DFT results

1. anti-Ruddlesden-Popper Sr4P2O: DD-RSH-CAM with spin-orbit coupling calculated band gap 2.19 eV